Relaxed structures from a DFT study of the reaction SiH4(g) → SiH3* + H* (dissociative adsorption) at the two atoms of one dimer (bare Si and bare Si) on otherwise H-covered 3C-SiC(001)-2×1

They can include metastable forms and reference structures, such as a clean host or a free molecule. Learned potentials proposed many of the starting structures, and made any amorphous part.

A slab (C48H34Si65), relaxed in r2SCAN+rVV10 with the first 48 atoms held:
147
Lattice="12.311 0 0 0 12.311 0 0 0 25" pbc="T T F"
H 1.539 1.739 6
H 4.617 1.739 6
H 7.694 1.739 6
H 10.772 1.739 6
H 1.539 4.416 6
H 4.617 4.416 6
H 7.694 4.416 6
H 10.772 4.416 6
H 1.539 7.895 6
H 4.617 7.895 6
H 7.694 7.895 6
H 10.772 7.895 6
H 1.539 10.572 6
H 4.617 10.572 6
H 7.694 10.572 6
H 10.772 10.572 6
Si 1.539 1.21 7.393
Si 4.617 1.21 7.393
Si 7.694 1.21 7.393
Si 10.772 1.21 7.393
Si 1.539 4.946 7.393
Si 4.617 4.946 7.393
Si 7.694 4.946 7.393
Si 10.772 4.946 7.393
Si 1.539 7.365 7.393
Si 4.617 7.365 7.393
Si 7.694 7.365 7.393
Si 10.772 7.365 7.393
Si 1.539 11.101 7.393
Si 4.617 11.101 7.393
Si 7.694 11.101 7.393
Si 10.772 11.101 7.393
C 0 1.539 8.399
C 3.078 1.539 8.399
C 6.156 1.539 8.399
C 9.233 1.539 8.399
C 0 4.617 8.399
C 3.078 4.617 8.399
C 6.156 4.617 8.399
C 9.233 4.617 8.399
C 0 7.694 8.399
C 3.078 7.694 8.399
C 6.156 7.694 8.399
C 9.233 7.694 8.399
C 0 10.772 8.399
C 3.078 10.772 8.399
C 6.156 10.772 8.399
C 9.233 10.772 8.399
Si 3.09 0 9.527
Si 6.144 0 9.526
Si 9.246 0 9.527
Si 12.299 0 9.526
Si 3.088 3.078 9.456
Si 6.144 3.077 9.455
Si 9.245 3.078 9.457
Si 12.298 3.078 9.457
Si 3.089 6.156 9.525
Si 6.148 6.156 9.526
Si 9.251 6.156 9.526
Si 12.297 6.156 9.528
Si 3.088 9.233 9.456
Si 6.144 9.234 9.455
Si 9.245 9.233 9.457
Si 12.297 9.233 9.457
C 1.538 3.078 10.535
C 7.688 3.076 10.532
C 1.538 9.233 10.535
C 7.688 9.235 10.532
C 1.539 0 10.576
C 4.618 0 10.63
C 7.694 0 10.575
C 10.774 0 10.627
C 4.616 3.077 10.586
C 10.773 3.078 10.587
C 1.539 6.156 10.576
C 4.619 6.156 10.627
C 7.699 6.156 10.573
C 10.775 6.156 10.63
C 4.616 9.234 10.586
C 10.773 9.233 10.587
Si 1.538 1.552 11.624
Si 7.697 1.552 11.622
Si 1.534 4.604 11.624
Si 7.736 4.605 11.623
Si 1.534 7.707 11.624
Si 7.736 7.706 11.623
Si 1.538 10.759 11.624
Si 7.697 10.759 11.622
Si 4.618 1.552 11.719
Si 10.772 1.552 11.716
Si 4.611 4.604 11.71
Si 10.767 4.605 11.726
Si 4.611 7.707 11.711
Si 10.766 7.706 11.726
Si 4.618 10.759 11.719
Si 10.772 10.759 11.716
C 0.02 1.546 12.761
C 3.058 1.545 12.76
C 6.177 1.547 12.762
C 9.214 1.542 12.757
C 0.021 4.612 12.766
C 3.06 4.608 12.757
C 6.168 4.603 12.762
C 9.216 4.606 12.758
C 0.021 7.699 12.766
C 3.059 7.703 12.756
C 6.167 7.707 12.764
C 9.216 7.705 12.758
C 0.02 10.765 12.761
C 3.058 10.766 12.76
C 6.177 10.764 12.762
C 9.214 10.769 12.757
Si 6.722 6.155 13.588
Si 0.347 0 13.789
Si 2.729 0 13.789
Si 6.508 0 13.79
Si 8.889 0 13.786
Si 0.346 3.079 13.808
Si 2.728 3.077 13.803
Si 6.528 3.072 13.806
Si 8.909 3.084 13.799
Si 0.34 6.156 13.803
Si 2.724 6.156 13.772
Si 0.346 9.232 13.808
Si 2.728 9.234 13.803
Si 6.528 9.239 13.807
Si 8.909 9.227 13.799
Si 9.062 6.156 13.996
H 3.439 0 15.095
H 5.797 0 15.095
H 9.596 0 15.093
H 11.952 0 15.096
H 3.452 3.084 15.102
H 5.799 3.09 15.103
H 9.607 3.076 15.11
H 11.949 3.074 15.112
H 5.777 6.139 15.132
H 3.453 6.158 15.074
H 11.988 6.155 15.129
H 3.452 9.227 15.102
H 5.798 9.224 15.104
H 9.607 9.235 15.11
H 11.949 9.237 15.113
Si 5.669 6.135 16.663
H 4.896 4.922 16.99
H 4.954 7.382 16.998
H 7.053 6.101 17.172

A slab (C48H34Si65), relaxed in r2SCAN+rVV10 with the first 48 atoms held:
147
Lattice="12.311 0 0 0 12.311 0 0 0 25" pbc="T T F"
H 1.539 1.739 6
H 4.617 1.739 6
H 7.694 1.739 6
H 10.772 1.739 6
H 1.539 4.416 6
H 4.617 4.416 6
H 7.694 4.416 6
H 10.772 4.416 6
H 1.539 7.895 6
H 4.617 7.895 6
H 7.694 7.895 6
H 10.772 7.895 6
H 1.539 10.572 6
H 4.617 10.572 6
H 7.694 10.572 6
H 10.772 10.572 6
Si 1.539 1.21 7.393
Si 4.617 1.21 7.393
Si 7.694 1.21 7.393
Si 10.772 1.21 7.393
Si 1.539 4.946 7.393
Si 4.617 4.946 7.393
Si 7.694 4.946 7.393
Si 10.772 4.946 7.393
Si 1.539 7.365 7.393
Si 4.617 7.365 7.393
Si 7.694 7.365 7.393
Si 10.772 7.365 7.393
Si 1.539 11.101 7.393
Si 4.617 11.101 7.393
Si 7.694 11.101 7.393
Si 10.772 11.101 7.393
C 0 1.539 8.399
C 3.078 1.539 8.399
C 6.156 1.539 8.399
C 9.233 1.539 8.399
C 0 4.617 8.399
C 3.078 4.617 8.399
C 6.156 4.617 8.399
C 9.233 4.617 8.399
C 0 7.694 8.399
C 3.078 7.694 8.399
C 6.156 7.694 8.399
C 9.233 7.694 8.399
C 0 10.772 8.399
C 3.078 10.772 8.399
C 6.156 10.772 8.399
C 9.233 10.772 8.399
Si 3.09 0 9.527
Si 6.144 0 9.526
Si 9.246 0 9.526
Si 12.299 0 9.526
Si 3.088 3.078 9.456
Si 6.144 3.077 9.455
Si 9.245 3.078 9.457
Si 12.298 3.078 9.457
Si 3.089 6.156 9.526
Si 6.148 6.156 9.527
Si 9.251 6.155 9.527
Si 12.297 6.155 9.528
Si 3.088 9.233 9.456
Si 6.144 9.234 9.455
Si 9.245 9.233 9.457
Si 12.298 9.233 9.457
C 1.538 3.078 10.535
C 7.689 3.076 10.531
C 1.538 9.233 10.535
C 7.689 9.235 10.531
C 1.539 0 10.576
C 4.617 0 10.629
C 7.694 0 10.574
C 10.773 0 10.627
C 4.616 3.077 10.585
C 10.773 3.078 10.588
C 1.539 6.156 10.576
C 4.619 6.155 10.628
C 7.699 6.155 10.575
C 10.775 6.156 10.63
C 4.616 9.234 10.586
C 10.773 9.233 10.588
Si 1.538 1.552 11.623
Si 7.697 1.552 11.621
Si 1.535 4.604 11.625
Si 7.734 4.604 11.623
Si 1.535 7.707 11.625
Si 7.734 7.707 11.623
Si 1.538 10.759 11.623
Si 7.697 10.759 11.621
Si 4.617 1.552 11.717
Si 10.772 1.552 11.716
Si 4.61 4.603 11.711
Si 10.767 4.605 11.727
Si 4.61 7.708 11.711
Si 10.767 7.706 11.726
Si 4.617 10.759 11.718
Si 10.772 10.759 11.716
C 0.02 1.546 12.761
C 3.058 1.545 12.76
C 6.177 1.546 12.76
C 9.213 1.542 12.758
C 0.022 4.613 12.767
C 3.059 4.608 12.756
C 6.169 4.6 12.763
C 9.214 4.605 12.758
C 0.022 7.698 12.767
C 3.059 7.703 12.756
C 6.169 7.71 12.763
C 9.214 7.706 12.758
C 0.02 10.765 12.761
C 3.058 10.766 12.76
C 6.177 10.765 12.76
C 9.213 10.769 12.758
Si 6.711 6.155 13.59
Si 0.347 0 13.789
Si 2.728 0 13.789
Si 6.507 0 13.789
Si 8.888 0 13.786
Si 0.346 3.079 13.807
Si 2.728 3.078 13.803
Si 6.525 3.068 13.806
Si 8.906 3.083 13.801
Si 0.344 6.156 13.805
Si 2.733 6.155 13.778
Si 0.346 9.232 13.807
Si 2.727 9.233 13.803
Si 6.525 9.243 13.806
Si 8.906 9.228 13.8
Si 9.059 6.156 13.985
H 3.438 0 15.095
H 5.794 0 15.093
H 9.594 0 15.094
H 11.952 0 15.096
H 3.449 3.083 15.103
H 5.786 3.081 15.098
H 9.604 3.078 15.112
H 11.948 3.074 15.112
H 3.48 6.155 15.069
H 5.741 6.155 15.095
H 11.985 6.156 15.128
H 3.449 9.228 15.104
H 5.787 9.23 15.099
H 9.605 9.233 15.112
H 11.948 9.237 15.112
Si 6.425 6.147 16.488
H 7.212 4.909 16.592
H 7.203 7.39 16.608
H 5.224 6.137 17.36

A slab (C48H34Si65), relaxed in r2SCAN+rVV10 with the first 48 atoms held:
147
Lattice="12.311 0 0 0 12.311 0 0 0 25" pbc="T T F"
H 1.539 1.739 6
H 4.617 1.739 6
H 7.694 1.739 6
H 10.772 1.739 6
H 1.539 4.416 6
H 4.617 4.416 6
H 7.694 4.416 6
H 10.772 4.416 6
H 1.539 7.895 6
H 4.617 7.895 6
H 7.694 7.895 6
H 10.772 7.895 6
H 1.539 10.572 6
H 4.617 10.572 6
H 7.694 10.572 6
H 10.772 10.572 6
Si 1.539 1.21 7.393
Si 4.617 1.21 7.393
Si 7.694 1.21 7.393
Si 10.772 1.21 7.393
Si 1.539 4.946 7.393
Si 4.617 4.946 7.393
Si 7.694 4.946 7.393
Si 10.772 4.946 7.393
Si 1.539 7.365 7.393
Si 4.617 7.365 7.393
Si 7.694 7.365 7.393
Si 10.772 7.365 7.393
Si 1.539 11.101 7.393
Si 4.617 11.101 7.393
Si 7.694 11.101 7.393
Si 10.772 11.101 7.393
C 0 1.539 8.399
C 3.078 1.539 8.399
C 6.156 1.539 8.399
C 9.233 1.539 8.399
C 0 4.617 8.399
C 3.078 4.617 8.399
C 6.156 4.617 8.399
C 9.233 4.617 8.399
C 0 7.694 8.399
C 3.078 7.694 8.399
C 6.156 7.694 8.399
C 9.233 7.694 8.399
C 0 10.772 8.399
C 3.078 10.772 8.399
C 6.156 10.772 8.399
C 9.233 10.772 8.399
Si 3.09 0 9.527
Si 6.142 0 9.527
Si 9.245 0 9.526
Si 12.299 0 9.527
Si 3.091 3.078 9.458
Si 6.143 3.078 9.458
Si 9.247 3.077 9.454
Si 12.302 3.077 9.456
Si 3.09 6.155 9.529
Si 6.135 6.155 9.526
Si 9.241 6.155 9.525
Si 12.301 6.155 9.524
Si 3.09 9.233 9.458
Si 6.143 9.233 9.458
Si 9.247 9.234 9.454
Si 12.302 9.234 9.456
C 1.54 3.079 10.535
C 7.702 3.075 10.532
C 1.54 9.232 10.535
C 7.702 9.236 10.532
C 1.539 0 10.576
C 4.615 0 10.627
C 7.695 0 10.574
C 10.771 0 10.628
C 4.616 3.08 10.591
C 10.773 3.076 10.582
C 1.538 6.156 10.575
C 4.612 6.155 10.633
C 7.689 6.155 10.573
C 10.77 6.155 10.624
C 4.616 9.231 10.591
C 10.773 9.236 10.582
Si 1.54 1.552 11.625
Si 7.693 1.55 11.623
Si 1.541 4.605 11.626
Si 7.649 4.602 11.62
Si 1.541 7.706 11.626
Si 7.648 7.708 11.619
Si 1.54 10.759 11.624
Si 7.693 10.761 11.624
Si 4.616 1.551 11.719
Si 10.771 1.551 11.718
Si 4.616 4.608 11.732
Si 10.782 4.601 11.704
Si 4.616 7.704 11.732
Si 10.782 7.71 11.703
Si 4.616 10.76 11.719
Si 10.771 10.76 11.718
C 0.019 1.545 12.759
C 3.057 1.547 12.762
C 6.176 1.542 12.756
C 9.212 1.547 12.759
C 0.017 4.607 12.752
C 3.049 4.616 12.773
C 6.175 4.604 12.764
C 9.231 4.601 12.764
C 0.016 7.704 12.752
C 3.049 7.695 12.773
C 6.174 7.708 12.762
C 9.231 7.709 12.763
C 0.019 10.766 12.759
C 3.057 10.765 12.762
C 6.176 10.769 12.757
C 9.212 10.764 12.76
Si 8.64 6.156 13.529
Si 0.348 0 13.789
Si 2.729 0 13.791
Si 6.502 0 13.788
Si 8.883 0 13.79
Si 0.346 3.077 13.803
Si 2.727 3.078 13.811
Si 6.484 3.078 13.805
Si 8.865 3.067 13.815
Si 0.312 6.155 13.782
Si 2.716 6.155 13.816
Si 0.346 9.234 13.803
Si 2.727 9.233 13.811
Si 6.484 9.232 13.805
Si 8.865 9.243 13.814
Si 6.313 6.158 13.997
H 11.8 6.157 15.03
H 3.437 0 15.097
H 5.794 0.001 15.093
H 9.595 0 15.093
H 11.948 0 15.093
H 3.438 3.075 15.115
H 5.777 3.07 15.109
H 9.601 3.065 15.103
H 11.931 3.083 15.099
H 3.39 6.155 15.138
H 3.438 9.237 15.114
H 5.783 9.234 15.113
H 9.597 9.241 15.105
H 11.931 9.228 15.099
H 7.766 4.693 16.767
H 5.408 4.966 17.289
H 6.932 6.857 17.479
Si 6.783 5.391 17.633
H 7.067 5.023 19.045
